Computed values

mBEEF gives Si<sub>3</sub>GeO<sub>8</sub> (No. 9) (remark: doubtful: it includes the strain energy of another functional's geometry) an enthalpy of mixing ΔH<sub>mix</sub> from the C2/c end members SiO<sub>2</sub> and GeO<sub>2</sub> of 7.012 meV per atom. r²SCAN+rVV10 gives SiGeO4 (C2/c) an enthalpy of mixing ΔH<sub>mix</sub> from the C2/c end members SiO<sub>2</sub> and GeO<sub>2</sub> of 13.37 meV per atom. CAM-B3LYP+SOC gives SiGe<sub>7</sub>O<sub>16</sub> (No. 1) (remark: doubtful: it includes the strain energy of another functional's geometry) an enthalpy of mixing ΔH<sub>mix</sub> from the C2/c end members SiO<sub>2</sub> and GeO<sub>2</sub> of 2.508 meV per atom.